{"formula": "amorphous InGaZnO4 (cooled at 3 K/ps)", "case": "Ga atom (bonded to 5 O; to 4 O without the defect; 2.34 Å from the defect) at interstitial H (charge +1; as a hydroxyl; nearest metals Ga at 2.3 Å, Ga at 2.4 Å, In at 2.6 Å, Ga at 3.0 Å and Ga at 3.0 Å)", "xc": "r2SCAN", "remark": "such values missed their lab check; a learned potential made the glass", "quadrupole interaction constant C_Q of the ⁷¹Ga nucleus [MHz]": 21.0, "EFG asymmetry parameter η": 0.79}